Calculated properties

ordered MnSi0.5Ge0.5 (P2_1), (001) surface, t_film = 9.2 Å
functional: DFT-r2SCAN
density of states within about 0.2 eV of the Fermi level: 0.448 states/eV per atom
spin polarisation near the Fermi level: -20.38 %
largest spin moment on one atom: 3.329 μB

half-Heusler ScNiSb (F-43m), germanium at the antimony position (GeSb), 1 out of 8
functional: DFT-PBE
lattice constant a: 6.091 Å
mean distance from the doped site to its 4 nearest neighbours: 2.600 Å
change in volume per atom: -1.207 %